Computed values

W diffusion along the coincidence interface of Ru(0001) with Al-terminated α-Al2O3(0001), surface cell ratio 3:1, misorientation 30°, ε1 = -1.6% and ε2 = -1.6% in Al2O3 by RPBE (remark: the same calculation in r2SCAN missed its lab check; an idealized interface; not relaxed in its magnetic state; the cell's two interfaces act on each other across the thin layer) -> migration barrier of the pair of substitutional W and a vacancy on Ru sites (along [2-1-10]) 2.23 eV, migration barrier of the pair of substitutional W and a vacancy on Ru sites (along [01-10]) 2.23 eV